Within optB88-vdW//rev-vdW-DF2, the reaction CHCCHCHCHC* → CCHCHCHC* + CH* on Ir(111) (remark: the same calculation in rev-vdW-DF2 missed its lab check) is found to have an activation barrier from the adsorbed reactant of 0.91 eV.
A Zn atom (bonded to 3 O; to 4 O without the defect; 1.74 Å from the defect) at an O vacancy (charge 0; the missing O was bonded to 1 Ga and 3 Zn; nearest metals Ga at 1.4 Å, Zn at 1.7 Å, Zn at 2.0 Å, Zn at 2.2 Å and In at 2.9 Å) in amorphous multicomponent oxide with In, Ga and Zn cations in a mole ratio of 1:1:2 was studied in r2SCAN meta-GGA (remark: not checked against measurements; a learned potential made the glass; with the core hole its sign may differ), where its initial-state Zn 1s binding-energy shift (relative to its element's mean in the defect-free film) equals 0.41 eV and its initial-state Zn 1s binding-energy shift (relative to the same atom without the defect) equals 0.72 eV.
the gas-phase dissociative ionization e⁻ + SiEtF → SiEt⁺ + F + 2 e⁻ was studied in r²SCAN-D4//ωB97X-D3(BJ) (remark: not checked against measurements), where its thermochemical threshold energy at 0 K equals 13.05 eV.
The reaction N-H* + SiMe3(NMe2) → N-SiMe3* + HNMe2 (SiMe3(NMe2) = (dimethylamino)trimethylsilane) on amorphous Si$_{3}$N$_{4}$ bearing 4.3 fluorine atoms and 4.3 NH groups per square nanometer (A = 1.16 nm², P = 10 Pa) was studied in transition-state theory on r²SCAN+rVV10 (remark: this method missed its lab check on sticking probabilities; its edge-sharing tetrahedra may be unusually reactive; one patch of a glass that a learned potential made; the slab has a lower form), where its Arrhenius activation energy of the reaction from the adsorbed state (250 °C) equals 1.20 eV, its log10 of the prefactor of the reaction from the adsorbed state in s⁻¹ (250 °C) equals 11.7, its log10 of the rate constant of the reaction from the adsorbed state in s⁻¹ (250 °C) equals 0.2, its log10 of the reverse rate constant in s⁻¹ (250 °C) equals -2.7 and its log10 of the reaction probability per collision (250 °C) equals -11.6.
Within binary-encounter-Bethe (BEB) theory on Hartree-Fock orbitals with an ωB97M-V threshold, gaseous AlOF (name: fluorooxoaluminium) (remark: not checked against measurements) is found to have an electron-impact ionization rate coefficient (Maxwellian electrons, kT = 2 eV) of 1.4e-16 m³/s, an electron-impact ionization rate coefficient (Maxwellian electrons, kT = 3 eV) of 1.1e-15 m³/s, an electron-impact ionization rate coefficient (Maxwellian electrons, kT = 5 eV) of 7.2e-15 m³/s and an electron-impact ionization rate coefficient (Maxwellian electrons, kT = 10 eV) of 3.6e-14 m³/s.
Within transition-state theory with Eckart tunneling on ωB97M-V//ωB97X-D3(BJ), the gas-phase reaction NbBr$_{5}$ + HI → NbBr$_{4}$I + HBr (remark: this method missed its lab check on rates) is found to have a log10 of the rate constant in cm³ molecule⁻¹ s⁻¹ (100 °C, high-pressure limit) of -17.8, a log10 of the rate constant in cm³ molecule⁻¹ s⁻¹ (200 °C, high-pressure limit) of -16.9, a log10 of the rate constant in cm³ molecule⁻¹ s⁻¹ (300 °C, high-pressure limit) of -16.2 and a log10 of the rate constant in cm³ molecule⁻¹ s⁻¹ (400 °C, high-pressure limit) of -15.8.
Within rev-vdW-DF2, the reaction CH3CCCCH3* → CH3CCCCH2* + H* on Mo(110) is found to have a C-H distance in the transition state (breaking bond) of 1.60 Å, a magnitude of the transition state's imaginary frequency (rigid slab) of 1045 cm-1, a net Bader charge on the adsorbate in the transition state of -1.77 e and a zero-point correction to the forward barrier of -0.16 eV.
The reaction Al* + 3 F* + 3 H2(g) → Al vacancy + AlH3(g) + 3 HF(g) at a top Al atom (originally bonded to 4 F and 2 O) on a-AlOF (reconstructed surface, 1.39 nm² cell) was studied in HSE06-D3(BJ)//r²SCAN+rVV10 (remark: r2SCAN+rVV10 missed its lab check on which materials etch; one site of one small amorphous model), where its overall reaction energy per atom removed equals 10.09 eV.
Within r²SCAN on HSE06 geometries, an oxygen interstitial in m-ZrO$_{2}$ (charge -1, spin 1/2, about C1 symmetry, nucleus: Zr with 8 O at 2.06 to 2.37 Å, 2.36 Å from the atom with the most spin) (remark: this charge is never the stable one; the isotropic part lacks core polarization; in a test radical the isotropic part was over 25% off the all-electron value) is found to have an axial ⁹¹Zr hyperfine coupling b (A∥ = a + 2b) of -0.40 MHz.
Within ωB97X-D3(BJ), the gas-phase reaction WCl5 + SiH(OSiH3)3 → WHCl4 + SiCl(OSiH3)3 (second reactant: a molecular model of a hydride; surface modeled: silica) is found to have a W-H distance (new bond in the first product) of 1.68 Å, a W-H Mayer bond order (new bond in the first product) of 0.93, a Hirshfeld charge on the W in the first product of 0.49 e, a Si-Cl distance (new bond in the second product) of 2.06 Å, a Si-Cl Mayer bond order (new bond in the second product) of 1.12 and a Hirshfeld charge on the Si at the reaction site in the second product of 0.57 e.
O vacancy near the amorphous Al$_{2}$O$_{3}$/amorphous SiO$_{2}$ interface (a-SiO$_{2}$ side, 3.0 Å from interface 2, site with 2 Si nearest neighbors) was studied in HISS (remark: one site in one model; not converged with the cell's size; the same calculation in HSE06 missed its lab check), where its transition level above valence band of amorphous Al2O3 (+2/0) equals 2.96 eV.
Within transition-state theory on r²SCAN+rVV10, the reaction [C6H6N]* + Ru(tmm)(CO)3 → [C6H6N]Ru(tmm)(CO)2* + CO (Ru(tmm)(CO)3 = tricarbonyl(trimethylenemethane)ruthenium) at a full inhibitor layer of aniline (bound by aniline + OH* → C6H6N* + H2O; 4.2 per nm²) on a-HfO$_{2}$ (6.7 OH/nm²) (A = 1.19 nm², P = 10 Pa) (remark: not checked against measurements; from a constrained structure, not a true saddle; one patch of a glass that a learned potential made; with estimated vibrations) is found to have a log10 of the prefactor of the reaction from the adsorbed state in s⁻¹ (250 °C) of 13.2 and a log10 of the rate constant of the reaction from the adsorbed state in s⁻¹ (250 °C) of -28.2.
Within DD-RSH-CAM + a hydrogenic model with r²SCAN's band mass, chlorine incorporated on the nitrogen sublattice in wurtzite InN [P6$_{3}$mc] (remark: an unsure finite-size correction; this method missed its lab check) is found to have a transition level above valence band (+2/+1) of 0.66 eV, a transition level below conduction band (+2/+1) of 0.02 eV, a transition level above valence band (+1/0) of 0.68 eV and a transition level below conduction band (+1/0) of 0.00 eV.
Within DFT-LDA, polar orthorhombic (Pca21) ZrO2 with Y on 6.25% of the cation sites and compensating vacancies on 1.56% of the O sites ((001) film at -3% biaxial strain, one quasi-random Zr30Y2O63 cell, uniform polarization reversal with oxygen crossing the cation planes, through Pbcm) (remark: not checked against measurements) is found to have a switching barrier of 104.8 meV per formula unit, an energy of the reversed state relative to the start, with the dopants left in place of 1.5 meV per formula unit and a spontaneous polarization (half the charge switched along c) of 67.7 μC/cm².
Within r²SCAN+rVV10//rev-vdW-DF2, HBr on Br-covered, Si-terminated TiSi$_{2}$(111) (C54 phase, Br coverage 8.8 nm⁻²) (slab area 1.36 × 10⁻¹⁴ cm² per cell) (remark: the same calculation in rev-vdW-DF2 missed its lab check on clean surfaces; the surface itself rearranges; an adsorbed state may be short-lived; the layer has a lower arrangement that the search missed; the search may have missed a lower arrangement of the layer; may include a further rebuilding of the surface; the layer is metastable) is found to have an adsorption energy (negative if bound) of -0.25 eV and a change in adsorption energy from the clean surface (positive if weaker) of 0.01 eV.
A surface O atom (bonded to Si, and to Sn of the adsorbate; 0.4 Å below the adsorbate-free surface's top heavy atom) beside the adsorbed product of the step O-Sn(NMe2)3* + H → O-Sn(NMe2)2* + HNMe2 (earlier: Sn(NMe2)4 binds at O-H and loses NMe2 as HNMe2) on (101) surface of α-cristobalite SiO$_{2}$ with a single-silanol density of 4.9 nm⁻² (θ = 0.61 nm⁻²) was studied in r²SCAN ΔSCF on r²SCAN+rVV10 geometries (remark: its lab check passed, but had no case like this; the product may have lower forms), where its core-level O 1s binding energy (from the vacuum level of the adsorbate-free surface, calibrated to one measured line) equals 536.34 eV, its core-level O 1s binding-energy shift (relative to the substrate's own line) equals -1.63 eV, its initial-state part of the O 1s shift (relative to the substrate's own line) equals -0.83 eV and its final-state (screening) part of the O 1s shift (relative to the substrate's own line) equals -0.80 eV.
The reaction Ga(CH3)3(g) + H* → Ga(CH3)2* + CH4(g) (exchange with a surface group; the molecule's C atom bonds to the surface group's H atom, and the rest of the molecule stays on the surface) at a surface N atom on H-terminated GaN(000$\bar{1}$) (H coverage of 3/4 monolayer, surface supercell of 1.05 nm²) was studied in RPBE//r²SCAN+rVV10 (remark: not checked against measurements), where its activation barrier (from the adsorbed state) equals 1.35 eV, its transition-state energy (relative to the separated reactants) equals 0.92 eV and its reverse barrier (from the adsorbed products) equals 1.06 eV.
tetragonal (P42/nmc) HfO2 with Y on 12.5% of the cation sites and compensating vacancies on 3.12% of the O sites, with the dopants filling adjacent cation planes in turn, normal to the polar phase's a axis (stress-free, Hf28Y4O62 cell) was studied in HSE06 hybrid DFT (remark: not checked against measurements; the tetragonal cell is distorted, and is tetragonal only on average), where its shortest edge of the pseudocubic cell equals 5.094 Å, its middle edge of the pseudocubic cell equals 5.124 Å and its longest edge of the pseudocubic cell equals 5.164 Å.
the reaction Si(CH3)2(N(C(CH3)(NCH3))(CH3))* → Si(CH3)(N(C(CH3)(NCH3))(CH3))* + CH3* on Ni(111) was studied in r²SCAN+rVV10//rev-vdW-DF2 (remark: not checked against measurements), where its reaction energy (each species adsorbed separately) equals -0.04 eV.
O vacancy near the amorphous SiO$_{2}$/amorphous InGaZnO$_{4}$ interface (1.2 Å into the a-InGaZnO$_{4}$ from interface 2) was studied in HISS (remark: one site in one model; a metastable level in HSE06; the same calculation in HSE06 missed its lab check), where its transition level above valence band of amorphous InGaZnO4 (+1/0) equals 2.29 eV.
the gas-phase ligand exchange Ru(C2H5)Cp(CO)2 + AlCl3 → Ru(C2H5)Cl(CO)2 + AlCpCl2 was studied in r²SCAN-D4//ωB97X-D3(BJ) (remark: not checked against measurements), where its reaction enthalpy at 298 K equals 140.3 kJ/mol.
Within ωB97X-D3(BJ), gaseous Sn(SiCl3)Cl3 is found to have a dipole moment of 2.45 D.
An O atom (bonded to 1 Ga and 2 Zn; 2.82 Å from the defect) at interstitial H (charge -1; as H on metal; nearest metals Zn at 1.6 Å, Ga at 2.6 Å, Zn at 2.6 Å, Zn at 3.0 Å and Ga at 3.1 Å) in a-GaZnO (Ga:Zn = 1:1) was studied in r2SCAN meta-GGA (remark: such values missed their lab check; a learned potential made the glass; usually not the lowest form at this charge), where its quadrupole coupling C_Q of ¹⁷O equals 4.27 MHz and its field-gradient asymmetry η equals 0.62.
the gas-phase dissociative ionization e⁻ + HfCp2Cl → HfCp2⁺ + Cl + 2 e⁻ was studied in B2GP-PLYP-D3(BJ)//ωB97X-D3(BJ) (remark: not checked against measurements), where its thermochemical threshold energy at 0 K equals 10.79 eV.